DFT results

compound; case; method; remark; surface stress component parallel to the 2.85 Å lattice vector (positive = tensile) [N/m]; surface stress f_⊥ (perpendicular to the 2.85 Å cell edge, positive for tension) [N/m]; shear surface stress along the 2.85 Å cell edge (absolute value) [N/m]
unsupported (110) nanosheet of 6 cation layers taken from cubic rock-salt AlN (Fm-3m); nothing adsorbed on either face; r²SCAN+rVV10; not checked against measurements; -8.91; 10.81; 0.01